{"formula": "Sc₄MgIr₂", "sg": "R3̄m, no. 166", "xc": "r2SCAN meta-GGA", "elastic stiffness constant C11 [GPa]": 127, "elastic stiffness constant C12 [GPa]": 90.6, "elastic stiffness constant C13 [GPa]": 98.7, "elastic stiffness constant C33 [GPa]": 137, "elastic stiffness constant C44 [GPa]": 34.4, "elastic stiffness constant C14 [GPa]": 11.3}
{"formula": "C₈H₆CuN₃", "sg": "P2₁/c, no. 14", "xc": "r²SCAN+rVV10", "hull distance [meV/atom]": 205, "E_coh [eV/atom]": 5.20, "calculated density [g/cm3]": 2.03}